Calculated properties

crystal & symmetry & case & functional & remark & calculated energy band gap [eV] & lab value \\
\hline
Mg$_{3}$N$_{2}$ & P6$_{3}$/mmc, no. 194 & - & HSE06 hybrid DFT & - & 2.5 & Mg3N2 (anti-bixbyite, Ia-3): band gap 2.8 eV \\
Ge$_{2}$Se$_{10}$Sn$_{3}$ & C2/m, no. 12 & ultrathin sheet, N = 2 layers & rVV10 & doubtful: the gap is so narrow that the bands may be crossed or inverted & 0.1 & - \\
NiRuW$_{2}$ & - & (100)-oriented film, approximately 8 Å in thickness, {110}-oriented in the parent tetragonal frame, cobalt in place of the outermost nickel & HSE06 hybrid DFT & - & 0.0 & - \\
AgMo$_{6}$ & Fmmm, no. 69 & (100) face, 7.8 Å thin film & HSE12s & - & 0.0 & - \\